{"formula": "Nb4W3", "sg": "Cm, No. 8", "xc": "r²SCAN", "number of 4d electrons per niobium atom in filled states": 4.3, "mean energy of the filled niobium 4d states measured from the Fermi level [eV]": -1.92, "number of 5d electrons per tungsten atom in filled states": 4.9, "mean energy of the filled tungsten 5d states measured from the Fermi level [eV]": -2.16}
{"formula": "WRh6Pt2", "sg": "C2/m, No. 12", "xc": "r²SCAN", "number of 5d electrons per tungsten atom in filled states": 4.7, "mean energy of the filled tungsten 5d states measured from the Fermi level [eV]": -3.55, "number of 4d electrons per rhodium atom in filled states": 8.2, "mean energy of the filled rhodium 4d states measured from the Fermi level [eV]": -2.97, "number of 5d electrons per platinum atom in filled states": 8.8, "mean energy of the filled platinum 5d states measured from the Fermi level [eV]": -4.10}